Simulation summary

K4Cd2SnGe (Amm2)
functional: r2SCAN meta-GGA
electron density-of-states effective mass: 0.77 mₑ
conduction band effective density of states Nc at 300 K: 1.7e+19 cm^-3
energy of the next conduction band above the lowest one: 0.58 eV
hole effective mass: 0.84 mₑ
m*_DOS,h: 0.93 mₑ
effective density of states in the valence band at 300 K: 2.3e+19 cm^-3

Tl2AgAsCl6 (I4/m)
functional: r2SCAN+rVV10
electron density-of-states effective mass: 1.3 mₑ
conduction band effective density of states Nc at 300 K: 3.5e+19 cm^-3
energy of the next conduction band above the lowest one: 1.50 eV
hole effective mass: 0.51 mₑ
m*_DOS,h: 0.99 mₑ
effective density of states in the valence band at 300 K: 2.5e+19 cm^-3

CuCoGaF6 (P-31c)
functional: r2SCAN+U
electron density-of-states effective mass: 0.53 mₑ
conduction band effective density of states Nc at 300 K: 9.7e+18 cm^-3
energy distance to the next-lowest conduction band with the same spin orientation: 0.45 eV
hole effective mass: 17 mₑ
m*_DOS,h: 33 mₑ
effective density of states in the valence band at 300 K: 4.7e+21 cm^-3

SnO (P212121)
functional: r2SCAN meta-GGA
electron density-of-states effective mass: 0.50 mₑ
conduction band effective density of states Nc at 300 K: 8.9e+18 cm^-3
energy of the next conduction band above the lowest one: 0.42 eV
hole effective mass: 0.52 mₑ
m*_DOS,h: 0.58 mₑ
effective density of states in the valence band at 300 K: 1.1e+19 cm^-3

Li2CuO2 (C2/m)
functional: r2SCAN meta-GGA
electron density-of-states effective mass: 7.4 mₑ
conduction band effective density of states Nc at 300 K: 5.1e+20 cm^-3
energy distance to the next-lowest conduction band with the same spin orientation: 0.08 eV
hole effective mass: 5.4 mₑ
m*_DOS,h: 7.5 mₑ
effective density of states in the valence band at 300 K: 5.2e+20 cm^-3

Fr2VS2 (Ibam)
functional: r2SCAN+rVV10
electron density-of-states effective mass: 1.6 mₑ
conduction band effective density of states Nc at 300 K: 5e+19 cm^-3
energy distance to the next-lowest conduction band with the same spin orientation: 0.03 eV
hole effective mass: 6.6 mₑ
m*_DOS,h: 9.8 mₑ
effective density of states in the valence band at 300 K: 7.7e+20 cm^-3

Na8As2Se (C2/m)
functional: r2SCAN+rVV10
electron density-of-states effective mass: 0.13 mₑ
conduction band effective density of states Nc at 300 K: 1.2e+18 cm^-3
energy of the next conduction band above the lowest one: 1.87 eV
hole effective mass: 0.88 mₑ
m*_DOS,h: 1.9 mₑ
effective density of states in the valence band at 300 K: 6.5e+19 cm^-3

C4H10N2O (P21/c)
functional: r2SCAN+rVV10
electron density-of-states effective mass: 11 mₑ
conduction band effective density of states Nc at 300 K: 9.2e+20 cm^-3
energy of the next conduction band above the lowest one: 0.00 eV
hole effective mass: 22 mₑ
m*_DOS,h: 21 mₑ
effective density of states in the valence band at 300 K: 2.4e+21 cm^-3

RbCuHfSe2S (Cmcm)
functional: r2SCAN meta-GGA
electron density-of-states effective mass: 1.7 mₑ
conduction band effective density of states Nc at 300 K: 5.5e+19 cm^-3
energy of the next conduction band above the lowest one: 0.00 eV
hole effective mass: 0.59 mₑ
m*_DOS,h: 1.1 mₑ
effective density of states in the valence band at 300 K: 2.8e+19 cm^-3

Pb2AuI7 (P-1)
functional: r2SCAN+rVV10
electron density-of-states effective mass: 2.5 mₑ
conduction band effective density of states Nc at 300 K: 1e+20 cm^-3
energy of the next conduction band above the lowest one: 1.77 eV
hole effective mass: 1.3 mₑ
m*_DOS,h: 2.6 mₑ
effective density of states in the valence band at 300 K: 1e+20 cm^-3

CdZrWO6 (P42nm)
functional: r2SCAN meta-GGA
electron density-of-states effective mass: 3.9 mₑ
conduction band effective density of states Nc at 300 K: 2e+20 cm^-3
energy of the next conduction band above the lowest one: 0.09 eV
hole effective mass: 2.3 mₑ
m*_DOS,h: 2.2 mₑ
effective density of states in the valence band at 300 K: 8.4e+19 cm^-3

ordered Hg0.5Zn0.5CrO4 (P-3m1)
functional: r2SCAN meta-GGA
electron density-of-states effective mass: 7.1 mₑ
conduction band effective density of states Nc at 300 K: 4.7e+20 cm^-3
energy of the next conduction band above the lowest one: 0.57 eV
hole effective mass: 2.3 mₑ
m*_DOS,h: 3.8 mₑ
effective density of states in the valence band at 300 K: 1.9e+20 cm^-3

C20H16Cl2O4S2 (P-1)
functional: r2SCAN+rVV10
electron density-of-states effective mass: 11 mₑ
conduction band effective density of states Nc at 300 K: 9.5e+20 cm^-3
energy of the next conduction band above the lowest one: 0.49 eV
hole effective mass: 3.1 mₑ
m*_DOS,h: 4.8 mₑ
effective density of states in the valence band at 300 K: 2.6e+20 cm^-3

Ag5(AsO4)Se (P4/nmm)
functional: r2SCAN meta-GGA
electron density-of-states effective mass: 0.22 mₑ
conduction band effective density of states Nc at 300 K: 2.6e+18 cm^-3
energy of the next conduction band above the lowest one: 1.81 eV
hole effective mass: 0.75 mₑ
m*_DOS,h: 1.9 mₑ
effective density of states in the valence band at 300 K: 6.7e+19 cm^-3

CuMg(SeO4)2 (P21/c)
functional: r2SCAN meta-GGA
electron density-of-states effective mass: 12 mₑ
conduction band effective density of states Nc at 300 K: 9.9e+20 cm^-3
energy distance to the next-lowest conduction band with the same spin orientation: 1.94 eV
hole effective mass: 5.5 mₑ
m*_DOS,h: 4.8 mₑ
effective density of states in the valence band at 300 K: 2.6e+20 cm^-3

ZnCrTeO6 (P-31c)
functional: r2SCAN meta-GGA
electron density-of-states effective mass: 12 mₑ
conduction band effective density of states Nc at 300 K: 1e+21 cm^-3
energy distance to the next-lowest conduction band with the same spin orientation: 0.00 eV
opposite-spin CB edge relative to the overall CB minimum: 1.27 eV
hole effective mass: 3.9 mₑ
m*_DOS,h: 4.8 mₑ